First-principles data

- (0001) surface of β-Si3N4 with 6.0 OH and 6.0 NH groups per square nanometre, reaction aniline → NHPh* + H* (by N-H scission, opening one of the surface's Si-N bonds), lateral cell area 1.50 nm², under 10 Pa of gas: transition-state theory on rev-vdW-DF2//r2SCAN+rVV10 (remark: this method missed its lab check on sticking probabilities; the product can fall back, so it assumes a further step that takes 1 s; the slab has a lower form; with estimated vibrations) base-10 logarithm of the per-site net rate in s⁻¹ at 150 °C, assuming no competing reactions -28.4, base-10 logarithm of the per-site net rate in s⁻¹ at 250 °C, assuming no competing reactions -25.7, base-10 logarithm of the per-site net rate in s⁻¹ at 350 °C, assuming no competing reactions -23.9, base-10 logarithm of the per-site net rate in s⁻¹ at 450 °C, assuming no competing reactions -22.5
- h-BN-like Ga0.75Sc0.25N with 4.17% B substitution on the cation sublattice, layers constrained to be planar, unstressed, disorder represented by a single Ga34Sc12B2N48 quasirandom cell: DFT-r2SCAN (remark: not checked against measurements) a 3.363 Å, unit-cell dimension along the c axis 4.716 Å
- diamond cubic Si in No. 227, O hopping between interstitial positions, path: the lowest for long-range travel, charge 0: DFT-r2SCAN (remark: a doubtful electronic state; a loosely converged saddle; this method missed its lab check) lowest principal value of the migration dipole tensor, P_saddle − ⟨P_ground⟩ with the ground state averaged over its orientations (positive when it dilates the lattice) -7.6 eV, ΔP_2 (ΔP_1 ≤ ΔP_2 ≤ ΔP_3), principal values of the saddle-point elastic dipole minus the orientation-averaged ground-state dipole, positive = expansive -3.8 eV, largest principal value of the saddle-point elastic dipole tensor relative to the orientationally averaged ground-state dipole tensor (positive for lattice expansion) -1.1 eV
- the gas-phase ligand exchange GeCl4 + SiH2I2 → GeCl3I + SiH2ClI: ωB97X-D3(BJ) Δ_rS(298 K, 1 bar) 17.5 J/(mol K), zero-point vibrational energy contribution to the heat of reaction 0.4 kJ/mol
- hydroxylated α-cristobalite SiO2(101) (single silanols, 4.9 OH/nm²), reaction O-H* + BMe3 → O-BMe2* + CH4 (first ligand exchange), slab area 1.63 nm² per cell: transition-state theory on r2SCAN+rVV10 (remark: this method missed its lab check on barriers) base-10 logarithm of the forward reaction rate constant (s⁻¹) from the adsorbed complex at 300 °C 3.6, base-10 logarithm of the forward reaction rate constant (s⁻¹) from the adsorbed complex at 400 °C 4.7
- AlN(10-10) (clean surface), Si atom (in ClH2Si; bonded to 2 H and Cl, and to N of the surface) of reacted SiH2Cl2 (split into ClH2Si (on Al and N) and Cl (on Al)), at a coverage of 1.08/nm²: PBEsol ΔSCF on r2SCAN+rVV10 geometries (remark: not checked against measurements; other products may be lower) Si 2p3/2 XPS chemical shift vs. Si bonded to 2 H and 2 Cl in SiH2Cl2 vapor -2.04 eV
- amorphous oxide with a metal composition of In:Ga:Zn = 5:1:3, O atom (of a hydroxyl; neighbours Ga at 1.92 Å (which has 4 O), Zn at 2.04 Å (4 O), In at 2.47 Å (6 O); H at 1.002 Å; 1.0 Å from the defect) at interstitial H (charge +1; as a hydroxyl; nearest metals Zn at 2.2 Å, Ga at 2.4 Å, In at 2.5 Å, In at 2.8 Å and In at 2.9 Å): DFT-r2SCAN (remark: such values missed their lab check; a learned potential made the glass) electric quadrupole coupling constant C_Q of the O-17 nucleus -4.14 MHz, quadrupolar asymmetry parameter η_Q 0.67
- layer of atomic O on the Si-terminated TaSi2(10-12) surface, 4.9 O atoms per nm²: r2SCAN+rVV10 on rescaled rev-vdW-DF2 geometries (remark: the same calculation in rev-vdW-DF2 missed its lab check on pure metals) mean adsorption energy per O atom (O taken from gaseous H2O minus H2, negative if exothermic) -1.54 eV
- AlCl3 on bare tetragonal rutile SnO2(110), adsorbed as the whole molecule, 0.78 per square nanometre: ωB97M-V//r2SCAN+rVV10 (remark: not checked against measurements; partly dissociated, with a bond stretched by over 18%; depends on the slab's thickness) adsorption energy per half Al2Cl6 molecule consumed, free Al2Cl6 as reference -2.95 eV
- a-Al2O3/β-Ga2O3(-201), O atom (bonded to 1 H at 1.07 Å and 3 Ga at 1.92 to 2.09 Å; bonded to the added H; 3.7 Å into the β-Ga2O3 from the interface) at an O vacancy with added H (charge +3; 4.6 Å into the β-Ga2O3 from the interface) in a stack: DFT-HSE06 (remark: one small model of the interface; the glass has partly ordered; includes a wider rearrangement of the stack; atoms move off their sites; the passivant doesn't stay bonded at the defect) O IAO charge (ground state) -0.68 e
- a free-standing (110) film of 2 cation layers cut from tetragonal (P42/nmc) ZrO2, indexed on a 3.6 × 3.6 × 5.2 Å cell, with 2 × (O replaced by 2 F) on each face per 26 Å² cell: r2SCAN+rVV10 (remark: not checked against measurements; the film left that phase as it relaxed, and what it became depends on the search) surface excess energy per unit area, averaged over the top and bottom surfaces and referenced to the crystal and free HF and H2O at 0 K -1.463 J m⁻², ΔE vs. bulk m-phase (P21/c) and free HF and H2O at 0 K -1146.7 meV per cation, magnitude of the vacuum-level offset between the two faces 0.00 eV
- amorphous indium zinc oxide with an atomic In:Zn ratio of 1:3, Zn atom (bonded to 4 O; 3.06 Å from the defect) at an O vacancy holding two H (charge +2; as one H on metal and a hydroxyl; the missing O was bonded to 2 In and 2 Zn; nearest metals Zn at 1.8 Å, Zn at 2.3 Å, In at 2.5 Å, In at 2.6 Å and Zn at 2.8 Å): LAK on r2SCAN geometries (remark: such values missed their lab check; a learned potential made the glass) ⁶⁷Zn quadrupolar coupling constant C_Q 27.1 MHz
- Al-doped zinc-blende Ga0.75Sc0.25N (50% of cations replaced), unstressed, disorder represented by a single Al24Sc12Ga12N48 quasirandom cell: r2SCAN+rVV10 a 4.521 Å
- splitting of an adsorbed C2H6 molecule into 2 CH3 adspecies on Al/Co-terminated CoAl(110): rev-vdW-DF2 (remark: this method missed its lab check; only an estimate, as no saddle converged) transition-state energy relative to the adsorbed reactant 2.36 eV, E_TS relative to the gas-phase reactant 2.14 eV
- RuAl(110) (clean surface), surface Ru atom (bonded to 6 Al and 4 Ru, and to Cl and Mo of the adsorbate; 0.3 Å above the adsorbate-free surface's top heavy atom) beside intact adsorbed MoO2Cl2, at a coverage of 1.00/nm²: r2SCAN ΔSCF on r2SCAN+rVV10 geometries (remark: its lab check passed, but had no case like this; partly dissociated, with a bond stretched by over 18%; its calibration, in a metal, may not carry over; at best metastable, as a reacted form is lower) Ru 3d5/2 XPS peak position on a Fermi-referenced binding-energy scale calibrated with one measured line 279.18 eV
- ZrSiO4 (amorphous), reaction Si-O + H2O → Si-OH + H-O of one molecule with one Si-O bond, single site picked for low TS energy, d(Si–O) = 1.67 Å, attacked Si coordination 4 O, leaving O coordination 1 Si + 2 Zr, angles to the bond at that O = 98°, 105°: r2SCAN on r2SCAN+rVV10 geometries (remark: not checked against measurements; a learned potential made the glass; other bonds change too; the search is unsure in glasses with a metal) insertion energy of the intact molecule from the gas phase to a site beside the bond in the empty glass -0.53 eV
- amorphous Al2O3 film on amorphous InGa3Zn2O8, In atom (bonded to 5 O at 2.10 to 2.20 Å; 6.7 Å into the amorphous InGa3Zn2O8 from the interface) in a stack: PBEsol ΔSCF on HSE06 geometries (remark: atoms' shifts narrowly missed their lab check; one small model of the interface) In 3d chemical shift from the average binding energy in the bulk-like region of the amorphous InGa3Zn2O8 0.07 eV, In 3d binding-energy shift in the initial-state approximation, referenced to the mean line inside the amorphous InGa3Zn2O8 layer 0.04 eV, total minus initial-state In 3d core-level shift (both relative to the mean line inside the amorphous InGa3Zn2O8) 0.03 eV
- benzotriazole adsorbed on TiN(111), with a full layer of O in the places of the next N, and H on one O in three, adsorbed as the whole molecule, 1.08 per square nanometre: r2SCAN+rVV10 (remark: an idealized termination) shortest donor-H-to-acceptor distance in N-H···O hydrogen bonds from the adsorbate 1.78 Å, maximum change in N–H bond length upon adsorption 0.024 Å
- bare Mo(110), reaction Mo(PhEt)2 → C16H19Mo* + H* (by C-H scission; Mo(PhEt)2 = bis(ethylbenzene)molybdenum) at a full inhibitor layer of aniline (bound by aniline → C6H6N* + ½ H2; 2.6 per nm²), 1.54 nm² cell, gas at 10 Pa: transition-state theory on optB88-vdW//r2SCAN+rVV10 (remark: not checked against measurements; a by-product's leaving isn't counted; a spectator ligand has slipped on or left its metal; a structure isn't fully relaxed; an unconfirmed saddle; other bonds change too; the inhibitors move aside, over an unknown barrier; with estimated vibrations) base-10 logarithm of the per-site net rate in s⁻¹ at 150 °C, assuming no competing reactions -15.8, base-10 logarithm of the per-site net rate in s⁻¹ at 250 °C, assuming no competing reactions -13.2, base-10 logarithm of the per-site net rate in s⁻¹ at 350 °C, assuming no competing reactions -11.4
- P21/c monoclinic Hf0.5Zr0.5O2 with 6.25% La and 6.25% Sc cation-site substitution and 3.12% compensating O-site vacancies, unstressed, disorder represented by a single Hf14Zr14La2Sc2O62 quasirandom cell: DFT (LDA) (remark: not checked against measurements; the polar phase is strongly distorted) energy relative to the polar orthorhombic Pca2_1 phase -13.4 meV per formula unit
- the reaction O2* → 2 O* on Ru(0001) precovered with 1.3 (Cp) per nm², 1.59 nm² cell: rev-vdW-DF2 (remark: not checked against measurements; an adsorbed state may be short-lived; it may split as it lands) reaction energy with each species adsorbed separately -3.70 eV
- amorphous oxide with a metal composition of In:Ga:Zn = 1:2:1, O atom (bonded to 1 In and 2 Ga; 3.34 Å from the defect) at an O vacancy holding one H (charge +1; as H on metal; the missing O was bonded to 3 Ga; nearest metals Ga at 1.7 Å, Ga at 2.7 Å, Zn at 3.2 Å, Ga at 3.3 Å and Zn at 3.5 Å): HSE06 on r2SCAN geometries (remark: such values missed their lab check; a learned potential made the glass) electric quadrupole coupling constant C_Q of the O-17 nucleus 4.96 MHz
- fluorinated α-Al2O3(0001), θ(F) = 10.2 nm⁻², reaction Al* + 3 F* + 2 SiCl4(g) → Al vacancy + AlFCl2(g) + 2 SiFCl3(g) at a top Al atom (originally bonded to 3 F and 3 O), on a reconstructed surface, cell area 1.37 nm²: rev-vdW-DF2//r2SCAN+rVV10 (remark: r2SCAN+rVV10 missed its lab check on which materials etch; the starting site has a lower form; the surface has many rebuilt forms, and lower ones may exist) overall reaction energy per atom removed 3.54 eV
- chlorine-covered silicon (001) 2×1 surface, reaction SiH2(g) + Cl* → SiH2Cl* (insertion in a surface bond) at a surface Ge atom next to Ge, periodic surface cell, 2.36 nm²: transition-state theory on rev-vdW-DF2//r2SCAN+rVV10 (remark: not checked against measurements; a lower path may exist) log10 of the surface reaction rate constant in s⁻¹, starting from the adsorbed state, at 400 °C 12.1, log10 of the surface reaction rate constant in s⁻¹, starting from the adsorbed state, at 600 °C 12.2, log10 of the surface reaction rate constant in s⁻¹, starting from the adsorbed state, at 800 °C 12.2, log10 of the surface reaction rate constant in s⁻¹, starting from the adsorbed state, at 1000 °C 12.3